DFT results

According to SOGGA, the LaAuCuGa2(110) surface in P4/nmm (4.3 Å film) (remark: doubtful: it includes the strain energy of another functional's geometry) has a surface energy of 1.30 J/m2.

According to DFT-r2SCAN, a neutral sulfur monovacancy (VS) in tavorite LiFeSO4F (32-atom cell) (remark: doubtful: a reported test of magnetic order or of stability may not show what is said of it) has a net spin moment of the cell of 0.000 μB and a largest spin moment on one atom of 3.946 μB.

At the PET-OMat-S (machine-learned potential) level, a neutral copper-on-silver antisite defect (CuAg) in Sc4AgCu2Al in R-3m (32-atom cell, from the pure elements) shows a formation energy of -0.04 eV.

According to BLYP, Cu substituting for Co (site 2 of 2) in CaCo2P2 in P3221 (1 in 12) (remark: doubtful: it includes the strain energy of another functional's geometry) has a substitution energy of 1.41 eV.

At the DFT-PBEsol level, the (11-20) surface of Sc2Pd3Sn2 in R3m (4.5 Å film) shows a density of states within about 0.2 eV of the Fermi level of 0.657 states/eV per atom.

According to r²SCAN+rVV10, a neutral oxygen monovacancy (VO) in BaFeTeO6 in P312 (27-atom cell) has a net spin moment of the cell of 14 μB and a largest spin moment on one atom of 4.019 μB.

According to DFT-HSE06, the CaTl3(311) surface in Pm-3m (8.6 Å film) has a work function of 3.23 eV.

According to HSE06+D3(BJ), a selenium substitutional on iodine (SeI) (site 2 of 5) in CdI2 (cadmium iodide) in P-3m1 (1 in 30) (remark: doubtful: it includes the strain energy of another functional's geometry) has a substitution energy of 2.11 eV.

At the DFT (LDA) level, the (100) surface of BaIr2BAs in I4mm (11.9 Å film) shows a density of states within about 0.2 eV of the Fermi level of 0.376 states/eV per atom.

According to DFT-r2SCAN, the BiAsSe(110) surface in Pnma (5.2 Å film) has an ionization potential of 4.43 eV.

According to rev-vdW-DF2, the SrAs(100) surface in Immm (9.1 Å film) (remark: doubtful) has a work function of 2.94 eV.

According to DFT-r2SCAN, a manganese substitutional on copper (MnCu) (site 6 of 7) in Ni5Cu7 in P3m1 (4.76% Mn) has a density of states within about 0.4 eV of the Fermi level of 0.720 states/eV per atom, a net spin moment of the cell of 13.29 μB and a largest spin moment on one atom of 3.865 μB.